Simulation summary

| Compound | Symmetry | System | experiment | Functional | Remark | Result |
|---|---|---|---|---|---|---|
| LiV2O4 | Fd-3m | +1.5% biaxial strain in the (001) plane | - | GGA-PBEsol | - | density of states N(E) averaged over approximately EF ± 0.4 eV 0.646 states/eV per atom; spin polarization around the Fermi energy 72.29 %; highest spin magnetic moment among all atomic sites 1.019 μB; strain energy 2.826 meV per atom; mean biaxial stress (tension positive) 2.987 GPa |
| monoclinic Co1 Hf6 Ni3 Si6 | Cm | -0.75% biaxial strain parallel to (001) | - | GGA-PBEsol | - | density of states N(E) averaged over approximately EF ± 0.4 eV 0.536 states/eV per atom; strain energy 1.930 meV per atom; mean biaxial stress (tension positive) -2.692 GPa |
| trigonal C1 Hf5 N5 Zr1 | P3m1 | under 8 GPa | - | GGA-PBEsol | - | density of states N(E) averaged over approximately EF ± 0.4 eV 0.277 states/eV per atom |
| PdS2 | Pbca | - | - | LAK | - | density of states N(E) averaged over approximately EF ± 0.4 eV 0.140 states/eV per atom |
| Fe | I4/mmm | - | Fe (γ, Fm-3m): ordered moment = 0.7 μB (for Fe, neutron diffraction) | WC | - | density of states N(E) averaged over approximately EF ± 0.4 eV 1.218 states/eV per atom; highest spin magnetic moment among all atomic sites 1.475 μB |
| trigonal B5 N8 Sc3 | P3m1 | - | - | r2SCAN+D3(BJ) | - | density of states N(E) averaged over approximately EF ± 0.4 eV 0.253 states/eV per atom |
| orthorhombic Co2 Ge6 Ir1 Mn3 | Cmmm | - | - | r²SCAN | - | density of states N(E) averaged over approximately EF ± 0.4 eV 0.471 states/eV per atom; spin polarization around the Fermi energy -15.06 %; highest spin magnetic moment among all atomic sites 2.427 μB |
| monoclinic N6 Sn1 Ti5 | C2/m | - | - | GGA-PBEsol | - | density of states N(E) averaged over approximately EF ± 0.4 eV 0.443 states/eV per atom |
| trigonal N6 Ta5 W1 | P3̄1m | - | - | LDA | - | density of states N(E) averaged over approximately EF ± 0.4 eV 0.288 states/eV per atom |
| monoclinic Au5 Cu3 Sn8 | P2/m | uniaxial strain ∥ [001]: +2% | - | SCAN | - | density of states N(E) averaged over approximately EF ± 0.4 eV 0.327 states/eV per atom |
| trigonal Al1 Pb6 Sn1 Zr10 | P3̄1m | ε = +2.25% along [112̄0], all other strain components zero | - | GGA-PBEsol | - | density of states N(E) averaged over approximately EF ± 0.4 eV 0.624 states/eV per atom; strain energy 6.642 meV per atom; uniaxial stress (tension positive) 4.206 GPa |
| trigonal Ag5 O6 Pb1 Sn1 | P312 | uniaxial strain ∥ [112̄0]: -2.25% | - | LDA | - | density of states N(E) averaged over approximately EF ± 0.4 eV 0.124 states/eV per atom |
| trigonal Al4 C4 Zr1 | P3̄m1 | - | - | BLYP | - | density of states N(E) averaged over approximately EF ± 0.4 eV 0.119 states/eV per atom |
| monoclinic Ir1 O8 Ru1 Sr4 | C2/m | -1% biaxial strain parallel to (010) | - | GGA-PBEsol | - | density of states N(E) averaged over approximately EF ± 0.4 eV 0.440 states/eV per atom; spin polarization around the Fermi energy -2.19 %; strain energy 2.111 meV per atom; mean biaxial stress (tension positive) -2.386 GPa |
| BiVS4 | P-6m2 | no spin | - | GGA-PBE | doubtful | density of states N(E) averaged over approximately EF ± 0.4 eV 0.723 states/eV per atom |
| TaNbW2Se8 | Pm | - | - | GGA-PBEsol | - | density of states N(E) averaged over approximately EF ± 0.4 eV 0.571 states/eV per atom |
| Cr3PO7 | R3m | - | - | AM05 | - | density of states N(E) averaged over approximately EF ± 0.4 eV 0.294 states/eV per atom; spin polarization around the Fermi energy 96.53 %; highest spin magnetic moment among all atomic sites 2.890 μB |
| orthorhombic Ge3 Pd8 Si1 | Pmm2 | - | - | LAK | - | density of states N(E) averaged over approximately EF ± 0.4 eV 0.408 states/eV per atom |
| WS2 | P21/c | -3% uniaxial strain along [001] | - | LDA | - | density of states N(E) averaged over approximately EF ± 0.4 eV 0.242 states/eV per atom |
| monoclinic Nb1 S4 Se4 W3 | Pm | uniaxial strain ∥ [010]: -1.5% | - | r2SCAN+D3(BJ) | - | density of states N(E) averaged over approximately EF ± 0.4 eV 0.237 states/eV per atom; strain energy 2.926 meV per atom; uniaxial stress (tension positive) -3.186 GPa |
| Nb7Co6 | R-3m | +3% biaxial strain in the (0001) plane | - | GGA-PBE | - | density of states N(E) averaged over approximately EF ± 0.4 eV 1.137 states/eV per atom; strain energy 26.16 meV per atom; mean biaxial stress (tension positive) 9.780 GPa |
| Ba3TaHf2O9 | P4/mmm | - | - | LAK | doubtful | density of states N(E) averaged over approximately EF ± 0.4 eV 0.150 states/eV per atom |
| Nb3VO8 | Cmmm | -2% uniaxial strain along [010] | - | GGA-PBEsol | not the ground state | density of states N(E) averaged over approximately EF ± 0.4 eV 0.491 states/eV per atom; spin polarization around the Fermi energy 27.58 %; strain energy 5.002 meV per atom; uniaxial stress (tension positive) -7.328 GPa |
| trigonal Ti1 Y1 Zr2 | P3m1 | -1.5% biaxial strain parallel to (0001) | - | GGA-PBEsol | - | density of states N(E) averaged over approximately EF ± 0.4 eV 1.300 states/eV per atom |